{"formula": "bare AlN(101̄0) surface", "case": "N atom (bonded to N and O) of intact adsorbed N2O, θ = 1.08 nm⁻²", "xc": "r²SCAN ΔSCF on r²SCAN+rVV10 geometries", "remark": "not checked against measurements", "initial-state part of the N 1s shift (relative to N bonded to N and O in gaseous N2O) [eV]": -3.83}